Compound & Case & Method & Average distance from each atom to its closest neighbor [Å] & Vertical distance between the top and bottom atoms [Å] & Unit-cell edge length a [Å] & Cell length b [Å] & Nearest-neighbor distance averaged over Cl atoms [Å] & Nearest-neighbor distance averaged over Br atoms [Å] \\
\hline
HgGeBr$_{5}$Cl & atomically thin sheet & PBEsol & 2.478 & 3.022 & 6.602 & 6.737 & 2.285 & 2.501 \\